Simulation summary

Calculations on CdB2TiO6 in R-3 with LDA+U yield a hole effective mass m_h* harmonically averaged over directions of 1.118 m0.
With GGA-PBEsol, we obtain for Ag2Ga2S3Te in C2 a hole effective mass m_h* harmonically averaged over directions of 0.247 m0, a polycrystalline shear modulus in the Voigt-Reuss-Hill approximation of 19.21 GPa, a polycrystalline Young's modulus (Hill) of 52.34 GPa, a ν_H of 0.362 and a polycrystalline longitudinal sound velocity of 4.116 km s⁻¹.
With GGA-PBEsol, we obtain for Rb2CaMgSb2 in P-4m2 (remark: doubtful) a hole effective mass m_h* harmonically averaged over directions of 0.819 m0.
Calculations on Ga4SnSb2Se in I-42m with TASK yield a hole effective mass m_h* harmonically averaged over directions of 0.093 m0.
With r2SCAN+D3(BJ), we obtain for SrMgTi2O6 in Fm-3m (remark: doubtful) a hole effective mass m_h* harmonically averaged over directions of 1.261 m0.
Calculations on YGa4AlAs6 in P3m1 with r2SCAN meta-GGA yield a hole effective mass m_h* harmonically averaged over directions of 0.257 m0.
With N12, we obtain for Ag2HgZrTe4 in I-42m (remark: doubtful: the gap is so narrow that the bands may be inverted) a hole effective mass m_h* harmonically averaged over directions of 0.712 m0.
Calculations on GaAlB2N4 in R3m with rev-vdW-DF2 yield a hole effective mass m_h* harmonically averaged over directions of 0.638 m0.